Pd(111) slab with a single P-for-Pd substitution at 4.5 Å depth
functional: r2SCAN+rVV10 on rescaled rev-vdW-DF2 geometries
remark: the same calculation in rev-vdW-DF2 missed its lab check on pure metals
substitution energy E_sub with PH3 gas minus 3/2 H2 as the P reservoir and solid Pd as the Pd reservoir: -1.20 eV

cyclo[CH2CH2CHCHCH](ads) on Ru(10-11)
functional: optB88-vdW//rev-vdW-DF2
remark: the same calculation in rev-vdW-DF2 missed its lab check
formation energy relative to CH4(g) and H2(g): 3.39 eV

amorphous Ga-Zn oxide (Ga:Zn = 2:1), Ga atom (bonded to 4 O; 3.65 Å from the defect) at an O vacancy (charge 0; the missing O was bonded to 2 Ga and 1 Zn; nearest metals Ga at 1.5 Å, Ga at 1.7 Å, Zn at 2.2 Å, Ga at 3.2 Å and Ga at 3.3 Å)
functional: r²SCAN
remark: such values missed their lab check; a learned potential made the glass
⁷¹Ga QCC (C_Q): 17.1 MHz
quadrupolar asymmetry: 0.69

H_i at the Σ3 (112)[1-10] STGB in CsCl-type RuAl, 2.29 at/nm² of solute
functional: r²SCAN
minimum H-Ru distance: 1.80 angstrom
minimum H-Al distance: 2.03 angstrom
Bader charge of the H solute: -0.45 e
additional expansion perpendicular to the boundary plane vs. the clean boundary: 0.04 angstrom

removal of one iodine atom from an isolated FeI2 molecule to leave FeI
functional: PBE0-D3(BJ)//ωB97X-D3(BJ)
remark: not checked against measurements; a ground state's spin is unsure
bond dissociation energy (BDE) at 0 K: 3.39 eV

InGaZnO4 in P2/m, N on O's site, Ga and Zn ordered in rows, charge +4, C1 symmetry, local vibrational mode: the highest of 3 found about its light atoms
functional: HSE06 at r2SCAN's lattice
remark: its lab check passed, but had no case like this; further local modes may be missing
harmonic frequency: 1189 cm⁻¹

GaN (P63mc) with Be on 2.08% of the Ga sites (9.2×10²⁰ cm⁻³), periodic array of neutral dopants, at the undoped r2SCAN lattice, no spin-orbit coupling
functional: HSE06 on r2SCAN geometries
remark: this method missed its lab check
blue shift of the absorption edge: 0.196 eV
hole conductivity effective mass: 1.32 m0
unscreened plasma frequency: 0.979 eV

aqueous [Ni(HO2)3(H2O)3]⁻, octahedral, triplet, ligand bound by 3 O, protonated at O ×3; ligand, in any protonation state: peroxide
functional: ωB97M-V/SMD//B3LYP-D4 with no outer waters
Ni IAO atomic charge: 1.34 e
average charge of one HO2 ligand from intrinsic atomic orbital analysis: -0.82 e
mean IAO charge of the aqua ligands: 0.04 e
intrinsic atomic orbital (IAO) charge of the most positive hydrogen: 0.428 e
spin population at the Ni center: 1.73